## hydroxylated (101) surface of α-cristobalite SiO₂, 4.9 OH nm⁻², all single silanols, reaction O-WCl4* + H2 → O-WHCl3* + HCl (co-reactant's ligand exchange; following O-H* + WCl5 → O-WCl4* + HCl; the grafted W is bonded to one O and one OH of the surface), A = 1.63 nm² per surface cell
transition-state theory on HSE06-D3(BJ)//r²SCAN+rVV10 results
remark: r2SCAN+rVV10 missed its lab check on barriers
log10 of the number of barrier crossings per second per free site from the gas at 1 Torr, 100 °C: -7.0
log10 of the number of barrier crossings per second per free site from the gas at 1 Torr, 200 °C: -4.5
log10 of the number of barrier crossings per second per free site from the gas at 1 Torr, 300 °C: -2.9
log10 of the number of barrier crossings per second per free site from the gas at 1 Torr, 400 °C: -1.8

## perovskite-type SrTiO₃ in which barium replaces 4 of the strontium atoms in 8 formula units, one quasi-random cell, (111) film at 0% biaxial strain, space group Cc, pseudocubic axes a ≤ b ≤ c
r²SCAN+rVV10 results
remark: not checked against measurements; for one orientation of the dopants
unit cell parameter a: 3.946 angstrom
b lattice parameter: 3.952 angstrom
lattice parameter c: 3.952 angstrom
V_cell/Z: 61.61 Å^3
mean octahedron–anion–octahedron bond angle: 174.1 deg

## ZnSe (zinc selenide), tin-for-zinc substitution, charge 0, atom: Se with 3 Zn at 2.43 Å and 1 Sn at 2.82 Å, 2.8 Å from the defect
HSE06 ΔSCF on r²SCAN geometries results
remark: such values missed their lab check, which had only other elements
binding-energy shift of the Se 3d photoemission peak from its position in the defect-free material: -0.46 eV

## α-alumina, interstitial aluminum, spin magnetic moments of 1 and 0 μB in charge states 0 and -1, respectively, metastable in charge state -1
HSE06 results
trap level Et − Ev (0/−): 7.43 eV
trap depth Ec − Et (0/−): 0.69 eV